Calculated properties

Formula; Space group; Case; Functional; Volume per atom [Å³/atom]
Ru5RhAl6; Cmmm; -; vdW-DF3-opt1; 13
N; Immm; at 3 GPa; rev-vdW-DF2; 15
KBa2O6I; R-3; +1.6% uniaxial strain along [11-20]; SevenNet-l3i5 (machine-learned potential); 17
Fe4Pt4Ni; I4/mmm; -; SevenNet-0 (machine-learned potential); 13
In6AlP3As4; R3m; at 3 GPa; r²SCAN; 21
Ga2PN; Pmc21; -; GAM; 16
Ti2NbMoS8; Pmm2; uniaxial [100] strain of +2%; r²SCAN+rVV10; 19
TaMo4; C2/m; -; GGA-PBEsol; 16
TiMnO4; P21/c; -1% equibiaxial strain in (001); GGA-PBEsol; 10
CF3I; Cmce; pressurized to 1.5 GPa; DFT-LDA; 16
PtAuO2; P2/m; uniaxial [001] strain of -1%; SevenNet-0 (machine-learned potential); 15
YHfTaO6; P-31c; -; r²SCAN; 13